Simulation summary

Q: What does DFT-PBEsol give for rhombohedral ordered GaP₀.₅Sb₀.₅ [R3m] (cell parameters taken from In₂PSb)?
A: The min. optical phonon freq. at Γ (imag. as negative) is 43.16 cm-1.

Q: What does DFT (r2SCAN) give for tetragonal RuCo₂Si₂ [I4/mmm] ((001)-plane biaxial strain: -1%)?
A: The min. optical phonon freq. at Γ (imag. as negative) is -33.83 cm-1.

Q: What does DFT (r2SCAN) give for tetragonal ordered Ti₀.₂₅Zr₀.₇₅O₂ [I4̄2m]?
A: The min. optical phonon freq. at Γ (imag. as negative) is 102.4 cm-1.

Q: What does DFT (r2SCAN) give for monoclinic Al₃Ga₂O₈ [C2/m] ((010)-plane biaxial strain: +1%)?
A: The min. optical phonon freq. at Γ (imag. as negative) is 162.8 cm-1.

Q: What does DFT-PBEsol give for orthorhombic Zn₃Rh₆NbHf₂ [Immm] (-0.75% axial strain in the [010] direction)?
A: The min. optical phonon freq. at Γ (imag. as negative) is 72.95 cm-1.

Q: What does r²SCAN+D3(BJ) give for trigonal Sn₃ZrS₇Se [P3m1] (sheared by +2.25% between the [112̄0] and [11̄00] axes)?
A: The min. optical phonon freq. at Γ (imag. as negative) is 18.01 cm-1.

Q: What does DFT (r2SCAN) give for rhombohedral ordered CdSe₀.₂Te₀.₈ [R3m] (cell parameters taken from Hg₅SeTe₄)?
A: The min. optical phonon freq. at Γ (imag. as negative) is 21.61 cm-1.

Task: estimate the vdW-DF3-opt2 result for trigonal Rb₃ClBr₂ [P3̄m1].
Answer: min. optical phonon freq. at Γ (imag. as negative) 51.66 cm-1